Computed values

- SiF4(ads) on a-SiO2, Si-CH3 site density 4.1 /nm², undissociated, 0.69 molecules/nm²: HSE06-D3//r²SCAN+rVV10 (remark: not checked against measurements; one small patch, and a learned potential made the glass) binding energy to the surface (negative if bound) -0.42 eV
- surface-bound NiCl2 on silicon-terminated NiSi2(111): RPBE//rev-vdW-DF2 (remark: the same calculation in rev-vdW-DF2 missed its lab check) ΔE_ads (negative for stable adsorption) -2.14 eV, formation energy relative to Ni(s), HCl(g) and H2(g) -1.18 eV
- Ru(EtCp)2 adsorbed on Ru(0001) precovered with 1.3 (EtCp) per nm², 1.59 nm² surface supercell: optB88-vdW//rev-vdW-DF2 (remark: the same calculation in rev-vdW-DF2 missed its lab check on clean surfaces) ΔE_ads (negative for stable adsorption) -1.27 eV, shift in adsorption energy vs. the clean surface (positive if weaker) 0.19 eV
- EtSH adsorbed on a free monolayer of MoS2, undissociated, 0.72 molecules/nm²: HSE06-D3//r²SCAN+rVV10 (remark: not checked against measurements) binding energy to the surface (negative if bound) -0.48 eV
- SiBr2(CH3)2(ads) on Mo(110): optB88-vdW//rev-vdW-DF2 (remark: the same calculation in rev-vdW-DF2 missed its lab check) ΔE_ads (negative for stable adsorption) -1.01 eV, E_form using CH4, SiH4, HBr and H2 gases as references -2.42 eV
- SiCl3OH adsorbed on tetragonal MoSi2(110) with mixed Mo/Si termination: RPBE//rev-vdW-DF2 (remark: the same calculation in rev-vdW-DF2 missed its lab check) ΔE_ads (negative for stable adsorption) -0.30 eV, E_form using H2O, SiH4, HCl and H2 gases as references -3.13 eV
- SiMe3(OEt) adsorbed on Si0.5Ge0.5(100)-(2×1), with one H on each dimer atom, coverage 0.82 per nm², intact: r²SCAN+rVV10 (remark: not checked against measurements; one random arrangement of the alloy) binding energy to the surface (negative if bound) -0.42 eV
- atomic Cl adsorbed on TiN(111), with a full layer of NH in the places of the next N, adsorbate surface density 1.08 × 10¹⁸ m⁻²: rev-vdW-DF2 (remark: not checked against measurements; an idealized termination) binding energy to the surface (negative if bound) -2.90 eV, adsorption energy E_ads, with ½ E(Cl2) as the adsorbate reference -1.49 eV
- HCl on the AlN(0001) surface with 3/4 ML OH and 1/4 ML H2O on the top Al atoms, undissociated, 1.00 molecules/nm²: RPBE-D3//r²SCAN+rVV10 (remark: not checked against measurements; the slab has an unscreened polarization field; the surface is metastable, as it has a lower form; at best metastable, as a reacted form is lower in r2SCAN+rVV10) binding energy to the surface (negative if bound) -0.19 eV
- Al(CH3CH(CH2)CH3)2Cl adsorbed on Al-terminated θ-CuAl2(001): RPBE//rev-vdW-DF2 (remark: the same calculation in rev-vdW-DF2 missed its lab check) ΔE_ads (negative for stable adsorption) -0.29 eV, energy of formation from Al(s), CH4(g), HCl(g) and H2(g) 4.96 eV
- O2 on clean In0.5Ga0.5As(110), undissociated, 0.69 molecules/nm²: RPBE-D3//r²SCAN+rVV10 (remark: the same calculation in r2SCAN+rVV10 missed its lab check; the alloy is an ordered stand-in; a bond of the surface opens) binding energy to the surface (negative if bound) -0.82 eV
- HfCl4 adsorbed on Cu(100), with half a layer of Cl in fourfold hollows (c(2×2)), coverage 0.99 per nm², intact: r²SCAN+rVV10 (remark: not checked against measurements) binding energy to the surface (negative if bound) -0.45 eV
- SnCl4 adsorbed at the fluorinated (-111) face of monoclinic HfO2, 18.3 F per square nanometre, undissociated, 0.76 molecules/nm²: rev-vdW-DF2//r²SCAN+rVV10 (remark: not checked against measurements; the surface is metastable, as it has a lower form) binding energy to the surface (negative if bound) -0.40 eV
- RuCp2 adsorbed on hydroxylated wurtzite ZnO(10-10), with 3.0 terminal OH, 3.0 bridging OH and 3.0 H2O per nm², undissociated, 0.75 molecules/nm²: HSE06-D3//r²SCAN+rVV10 (remark: not checked against measurements) binding energy to the surface (negative if bound) -0.72 eV
- NH3/c-TaN(100), clean surface, distorted, undissociated, 0.65 molecules/nm²: rev-vdW-DF2 (remark: the same calculation in r2SCAN+rVV10 missed its lab check; the thin slab distorts; the surface is metastable, as it has a lower form) binding energy to the surface (negative if bound) -1.33 eV
- surface-bound Al(C2H5)3 on aluminum-terminated Al3Ta(110): RPBE//rev-vdW-DF2 (remark: the same calculation in rev-vdW-DF2 missed its lab check; some starts fell apart, so it may be short-lived) ΔE_ads (negative for stable adsorption) -0.05 eV, formation energy relative to Al(s), CH4(g) and H2(g) 4.91 eV